According to r2SCAN+U, orthorhombic FeCaO₃ has a theoretical density of 4.46 g cm⁻³, a decomposition energy ΔEd (compound minus competing phases) of -22 meV per atom and a total DOS at the Fermi energy of 0.06 per eV per atom.

As measured, LiBF4 (orthorhombic) has a density of 1.967 g/cm³. According to r²SCAN, LiBF4 (space group I-4) has a theoretical density of 1.76 g cm⁻³ and a decomposition energy ΔEd (compound minus competing phases) of 14 meV per atom.

According to HSE, ZnLi₂O₂ (space group #82) has a heat of formation of -1.7 eV atom⁻¹.

According to r²SCAN, Pd₄MgScSi₄ (space group #123) (spin-unpolarized) has a V/N of 16 A^3/atom.